crystal; space group; system; functional; remark; axial hyperfine parameter b of ⁹¹Zr (defined by A∥ = a + 2b) [MHz]
monoclinic ZrO2; P21/c; Ga–vacancy defect pair (Ga_Zr–V_O), charge +2, spin 1/2, on the O site with 3 Zr at a mean 2.09 Å, about C1 symmetry, nucleus: Zr with 6 O at 2.02 to 2.20 Å, 2.18 Å from the atom with the most spin; DFT-HSE06; the isotropic part lacks core polarization; 0.58